| compound | symmetry | system | method | remark | result |
|---|---|---|---|---|---|
| Co substituting for Al at the coincidence interface of Al3Sc(111) with N-terminated TiN(111) | - | substituting on the most compressed Al site, one solute atom per 0.87 nm², matched at 1:4 surface cells, rotated by 0°, TiN strained by -3.4% and -3.4% | r2SCAN | not checked against measurements; an idealized interface, with no sites tried inside the TiN | bulk-to-segregation-site energy difference for the solute, substitutional in bulk Al$_3$Sc as reference (negative = exothermic segregation) 0.27 eV |
| hexagonal La$_2$O$_3$ | P$\bar{3}$m1, trigonal | Cu$_{La}$ defect, μ$_i$ = μ$_i$(pure element) for every species | r2SCAN with HSE06 band edges | not checked against measurements | energy of defect formation with the Fermi level at the gap centre 7.71 eV; energetically most favorable charge state, Fermi level halfway between VBM and CBM -2 e |
| free-standing (112) slab of tetragonal (P42/nmc) HfO$_2$ with 8 cation layers | - | indexed in a 3.6 × 3.6 × 5.2 Å basis, double-sided NH$_3$ adsorption, 1 per side per 36 Å² cell | r2SCAN+rVV10 | not checked against measurements; it may have no barrier to the lower form; sensitive to the arrangement of H; only metastable | mean cation–anion bond length in cation layer 1 (numbered from the higher-vacuum-level side) 2.088 Å; mean cation–anion bond length in cation layer 2 (numbered from the higher-vacuum-level side) 2.103 Å; mean cation–anion bond length in cation layer 3 (numbered from the higher-vacuum-level side) 2.162 Å; mean cation–anion bond length in cation layer 4 (numbered from the higher-vacuum-level side) 2.116 Å; mean cation–anion bond length in cation layer 5 (numbered from the higher-vacuum-level side) 2.129 Å; mean cation–anion bond length in cation layer 6 (numbered from the higher-vacuum-level side) 2.143 Å |
| zincblende BP | F$\bar{4}$3m, cubic | Au$_{i}$ defect | r2SCAN with HSE06 band edges | a lower state may be missing; such peaks were too low in GaN | luminescence peak if a centre of charge 0 captures a hole radiatively 1.07 eV |
| reaction Ni(Me-amd)2* + O* → Ni(Me-amd)* + CH3NC(CH3)(O)NCH3* on Ni(111) | - | Me-amd: N,N'-dimethylacetamidinate | RPBE//rev-vdW-DF2 | only an estimate, as no saddle converged | E$_a$ relative to separately adsorbed reactants 2.57 eV |
| otherwise H-covered Ge(001)-2×1 | - | reaction Si2H6(g) → SiH3* + SiH3* (dissociative adsorption; SiH3 goes to the Ge atom and SiH3 to the B atom) at the two atoms of one dimer (bare Ge and bare B), 2.56 nm² cell | RPBE//r2SCAN+rVV10 | not checked against measurements; its electronic state is in doubt | reaction energy relative to the separated reactants -1.08 eV |
| reaction Ru(cymene)(chd)* → Ru(cyclo[CH2CHCHCHCHCH])(cymene)* + H* on Ru(0001) precovered with 7.5 O per nm² | - | 1.59 nm² cell, chd: 1,3-cyclohexadiene, cymene: p-cymene | harmonic transition-state theory on optB88-vdW//rev-vdW-DF2 | the same calculation in rev-vdW-DF2 missed its lab check on clean surfaces' barriers; includes a transfer of charge that depends on the cell, and is probably overstated; may be too fast, as any rise to the separated fragments isn't counted | log₁₀ of the forward rate constant k$_f$ (s⁻¹) at 200 °C 7.3; log₁₀ of the forward rate constant k$_f$ (s⁻¹) at 300 °C 8.2; log₁₀ of the forward rate constant k$_f$ (s⁻¹) at 400 °C 8.9 |
| gas-phase reaction MoH2Cp2 + Si(NH2)(OSiH3)3 → MoH2(NH2)Cp + Si(OSiH3)3(cyclo[CHCHCHCHCH]) | - | second reactant: a molecular model of an amino group on oxide; surface modeled: silicon oxynitride | transition-state theory with Eckart tunneling on ωB97M-V//ωB97X-D3(BJ) | not checked against measurements; another of the model's groups binds in the highest saddle, which may lie too low; part of the path wasn't followed, so the barrier may be higher | log10 of the high-pressure-limit rate constant (cm³ molecule⁻¹ s⁻¹) at 100 °C -50.9; log10 of the high-pressure-limit rate constant (cm³ molecule⁻¹ s⁻¹) at 200 °C -44.0; log10 of the high-pressure-limit rate constant (cm³ molecule⁻¹ s⁻¹) at 300 °C -39.4; log10 of the high-pressure-limit rate constant (cm³ molecule⁻¹ s⁻¹) at 400 °C -36.2 |